First-principles data

SOGGA11 predicts that HfV3Si2C6 (space group P3m1) has a heat of formation of -0.10 eV/atom.
HSE06 gives PbCdSn2Se4 (space group C2/m) (remark: doubtful: it includes the strain energy of another functional's geometry) a heat of formation of -0.49 eV/atom.
r²SCAN predicts that Al<sub>3</sub>Hg<sub>3</sub>S<sub>3</sub>IBr<sub>2</sub> (space group No. 157) has a heat of formation of -0.88 eV/atom.
PBEsol predicts that ZnSiN2 (space group I-42d) has a heat of formation of -0.90 eV/atom.
HSE06 gives V6NiPt (space group Pm-3) a heat of formation of -0.32 eV/atom.
PET-OMat-S (machine-learned potential) predicts that AgLi<sub>2</sub>AsS<sub>4</sub> (space group No. 121) has a heat of formation of -0.59 eV/atom.
r²SCAN gives RhKO<sub>2</sub> (space group No. 164) a heat of formation of -1.21 eV/atom.
HSE06 gives InTaMg<sub>2</sub> (space group No. 123) a heat of formation of 0.16 eV/atom.
MS-PBEl gives Cd<sub>3</sub>PBrI<sub>2</sub> (space group No. 6) a heat of formation of -0.49 eV/atom.
Experiment gives CrSi2 (P6222) a formation enthalpy of -23.1 kcal/mol (298 K). r2SCAN+rVV10 gives chromium disilicide (space group No. 70) a heat of formation of -0.24 eV/atom.
PBEsol gives Cd<sub>3</sub>MgTe<sub>4</sub> (space group No. 121) a heat of formation of -0.49 eV/atom.
When MgS (rock-salt, Fm-3m) is measured, the formation enthalpy is -351 kJ/mol, or -1.82 eV/atom (298 K). r2SCAN+D3(BJ) predicts that magnesium monosulfide (space group No. 136) has a heat of formation of -1.69 eV/atom.
PET-OMAD-S (machine-learned potential) gives BiIrTi (space group No. 216) a heat of formation of -0.42 eV/atom.
PBEsol predicts that BiCaO<sub>2</sub>I (space group No. 107) has a heat of formation of -1.93 eV/atom.
PBEsol gives HgMg<sub>3</sub>O<sub>4</sub> (space group No. 187) a heat of formation of -2.00 eV/atom.
LDA predicts that ZrBa<sub>2</sub>Li<sub>2</sub>S<sub>5</sub> (space group No. 12) (remark: doubtful: it includes the strain energy of another functional's geometry) has a heat of formation of -1.88 eV/atom.
LDA gives InSc<sub>4</sub>N<sub>5</sub> (space group No. 87) (remark: doubtful: it includes the strain energy of another functional's geometry) a heat of formation of -1.84 eV/atom.
HSE06 predicts that MoNb<sub>4</sub> (space group No. 87) (remark: doubtful: it includes the strain energy of another functional's geometry) has a heat of formation of -0.06 eV/atom.
r²SCAN predicts that Zr6PtZn (space group Pm-3) has a heat of formation of -0.36 eV/atom.
r2SCAN+SOC gives K2HfBrI5 (space group I4mm) a heat of formation of -1.56 eV/atom.
PBEsol gives Pd<sub>2</sub>YMg (space group No. 225) a heat of formation of -0.78 eV/atom.
PBEsol gives Ga<sub>5</sub>Rh<sub>4</sub>Ru (space group No. 123) a heat of formation of -0.65 eV/atom.
OFR2 gives HgCd<sub>5</sub>S<sub>2</sub>Te<sub>4</sub> (space group No. 156) (remark: doubtful: it includes the strain energy of another functional's geometry) a heat of formation of -0.47 eV/atom.
r2SCAN+rVV10+SOC gives SrBaK<sub>2</sub>I<sub>6</sub> (space group No. 12) a heat of formation of -2.10 eV/atom.
r2SCAN+SOC gives CuPd<sub>6</sub>Pt (space group No. 225) a heat of formation of -0.06 eV/atom.
r²SCAN predicts that AlTlS<sub>2</sub> (space group No. 119) has a heat of formation of -0.99 eV/atom.
r²SCAN gives CaAl<sub>2</sub>SiSn (space group No. 156) a heat of formation of -0.29 eV/atom.
HSE06 gives Si<sub>2</sub>ClF<sub>5</sub> (space group No. 107) a heat of formation of -2.45 eV/atom.
PBEsol predicts that WMo<sub>3</sub>S<sub>12</sub> (space group No. 1) has a heat of formation of -0.39 eV/atom.
r²SCAN gives Ga<sub>3</sub>Co<sub>4</sub>Mn (space group No. 166) a heat of formation of -0.22 eV/atom.
WC predicts that CdKP (space group No. 187) has a heat of formation of -0.34 eV/atom.
HSE06 predicts that W2Al (space group I4/mcm) has a heat of formation of 0.22 eV/atom.